Computed values

Y3NiAl3Ge2 (P31m) by AM05 → density of states N(E) averaged over approximately EF ± 0.4 eV 0.452 states/eV per atom
HfTiPt2Se8 (C2) by rVV10 (remark: doubtful: the gap is so narrow that the bands may be inverted) → hole conductivity effective mass (directional harmonic mean) 0.572 m_0
TiMoSe2Te2 (P3m1), As(Se) defect (next to 3 Ti), 1 in 8 by r²SCAN+rVV10 → ΔE_sub 1.69 eV
Cu2HgSiSeSTe2 (Cm) by PBEsol → ΔH_mix relative to Cu2HgSiS2Te2 (Fmm2) and Cu2HgSiSe2Te2 (Fmm2) -1.652 meV atom⁻¹
MgCd3STe3 (P3m1), (11-20) face, 8.9 Å film by HSE06 → theoretical direct gap Eg,dir 2.559 eV
Hf5Ga (Cmmm) by PBEsol → bulk modulus 114 GPa
La3AgO6 (P2/m) by HSE06 → length of lattice vector a 3.956 Å, unit-cell parameter b 5.736 Å, c lattice constant 6.992 Å, theoretical density 6.683 g cm⁻³, average nearest-neighbor distance 2.169 Å, conventional unit-cell parameter β 103.6 deg
La2GeI2, Br substituting for I in a sheet, 1 in 14 by r²SCAN+D3(BJ)+SOC → ΔE_sub -0.55 eV